Task: estimate the PET-OMat-S (machine-learned potential) result for Sc4RhCu2In [R-3m] (+4.5% shear strain between [0001] and [1-100]).
Answer: elastic strain energy 4.073 meV/atom and shearing stress (τ) 1.551 GPa

Task: estimate the SevenNet-0+D3(BJ) (machine-learned potential) result for LaSc3O6 [Imm2] (+1% biaxial strain in the (010) plane, other dimensions held).
Answer: elastic strain energy 3.187 meV/atom and avg. in-plane stress (+ = tension) 3.990 GPa

Task: estimate the r2SCAN result for B$_3$Ga$_2$N$_5$ [Cm, no. 8] ((010)-plane biaxial strain: +1.5%, cell clamped out of plane).
Answer: elastic strain energy 7.847 meV/atom and avg. in-plane stress (+ = tension) 10.82 GPa

Q: What does LDA give for Ta2V3W [R-3m] (-1% biaxial strain in the (11-20) plane)?
A: The elastic strain energy is 3.236 meV/atom and the avg. in-plane stress (+ = tension) is -3.568 GPa.

Task: estimate the MACE-MPA-0+D3(BJ) (machine-learned potential) result for copper(II) metavanadate [P$\bar{1}$, no. 2] (uniaxially strained by +2% along [001], zero transverse strain).
Answer: elastic strain energy 1.509 meV/atom and tension-positive uniaxial stress 1.914 GPa

Q: What does r2SCAN give for hexagonal SrNiO3 [P63/mmc] (+3% uniaxial strain along [1-100], other dimensions held)?
A: The elastic strain energy is 5.889 meV/atom and the tension-positive uniaxial stress is 5.074 GPa.

Task: estimate the PET-OMat-S (machine-learned potential) result for AgBC$_4$N$_3$P [R3m, no. 160] (uniaxially strained by +2.4% along [11$\bar{2}$0], zero transverse strain).
Answer: elastic strain energy 1.334 meV/atom and tension-positive uniaxial stress 0.963 GPa

Task: estimate the PBEsol result for wolfram [Pm$\bar{3}$n, no. 223] (-1% [110] uniaxial strain).
Answer: elastic strain energy 1.770 meV/atom and tension-positive uniaxial stress -3.425 GPa

Task: estimate the PET-OMAD-S (machine-learned potential) result for N$_5$Nb$_2$Ta$_2$V [P$\bar{6}$m2, no. 187] ((0001)-plane biaxial strain: -1.5%).
Answer: elastic strain energy 9.918 meV/atom and avg. in-plane stress (+ = tension) -10.66 GPa

Q: What does PBEsol+D3(BJ)-ATM give for Bi$_2$ClLaO$_4$ [P4/mmm, no. 123] ((001)-plane biaxial strain: +0.5%)?
A: The elastic strain energy is 0.590 meV/atom and the avg. in-plane stress (+ = tension) is 1.115 GPa.

Task: estimate the CHGNet 0.3.0 (machine-learned potential) result for NiPtAu2Ag4 [Pm] (+1.5% biaxial strain in the (001) plane).
Answer: elastic strain energy 3.196 meV/atom and avg. in-plane stress (+ = tension) 1.710 GPa

Task: estimate the SevenNet-l3i5 (machine-learned potential) result for Cd$_4$OS$_3$ [Pmn2$_1$, no. 31] (-3% [100] uniaxial strain).
Answer: elastic strain energy 3.096 meV/atom and tension-positive uniaxial stress -1.397 GPa

Task: estimate the r2SCAN result for Nb$_3$Ta$_5$ [P4/mmm, no. 123] ((001)-plane biaxial strain: +1.5%) (remark: doubtful).
Answer: elastic strain energy 6.987 meV/atom

Task: estimate the r2SCAN result for cubic antiperovskite OSnSr$_3$ (strained +1.5% in shear between [110] and [001]).
Answer: elastic strain energy 0.818 meV/atom and shearing stress (τ) 0.630 GPa

Task: estimate the PET-MAD-S 1.6 (machine-learned potential) result for HfMgNi$_4$ [F$\bar{4}$3m, no. 216] ((001)-plane biaxial strain: -3.6%).
Answer: elastic strain energy 29.54 meV/atom and avg. in-plane stress (+ = tension) -10.86 GPa

Task: estimate the PBEsol result for Cd2Zn5Te7 [R3m] (+0.5% biaxial strain in the (0001) plane).
Answer: elastic strain energy 0.318 meV/atom and avg. in-plane stress (+ = tension) 0.441 GPa